First-principles data

Within r²SCAN, a neutral W antisite on the Mo site (next to 4 Mo and 4 W) in W5Mo3 (Pmm2, No. 25) (32-atom cell, W-rich) is found to have a formation energy of -0.01 eV. A neutral Al antisite on the Ag site (site 4 of 4) in Ag2Al (Cm, No. 8) (36-atom cell, Al-rich) was studied in r2SCAN+D4, where its formation energy equals 0.05 eV. Within HSE06+D3(BJ), the neutral H interstitial in Ga8Te4SeS3 (Pm, No. 6) (32-atom cell, from the pure elements) (remark: doubtful: it includes the strain energy of another functional's geometry) is found to have a formation energy of 1.49 eV. Within r²SCAN, a neutral P antisite on the Ga site (site 2 of 5) in In3Ga5P8 (Cm, No. 8) (48-atom cell, from the pure elements) is found to have a formation energy of 3.01 eV. A neutral Cd-on-Zn antisite (site 1 of 4) in Cd3Zn4O7 (Cm) (28-atom cell, from the pure elements) was studied in r²SCAN, where its formation energy equals 1.06 eV. Within r²SCAN, a neutral Al vacancy defect (site 2 of 2) in Ga4Al2PAs5 (Pm, No. 6) (24-atom cell, from the pure elements) (remark: doubtful) is found to have a formation energy of 4.22 eV. Within r2SCAN+rVV10+SOC, a neutral Nb vacancy defect (next to 8 Nb) in TiTa2Nb5 (I4/mmm, No. 139) (32-atom cell, from the pure elements) (remark: doubtful: it includes the strain energy of another functional's geometry) is found to have a formation energy of 3.08 eV. Within r2SCAN+rVV10+SOC, a neutral native Ag interstitial in Ag5InF8 (C2/m, No. 12) (28-atom cell, from the pure elements) (remark: doubtful: it includes the strain energy of another functional's geometry) is found to have a formation energy of 0.05 eV.